According to HSE, Rh incorporated on the Ir sublattice (Rh(Ir)) (next to 12 Ir) in Ir3Cu intermetallic in P4/mmm, no. 123 (16.7% Rh) has a D(E) averaged from about 0.4 eV below to about 0.4 eV above EF of 0.644 states/eV per atom.
According to rev-vdW-DF2, a (10-10) slab of Cu7Zn2 intermetallic (about 12 Å thick, with Ni for the outermost Cu) has a D(E) averaged from about 0.2 eV below to about 0.2 eV above EF of 0.420 states/eV per atom.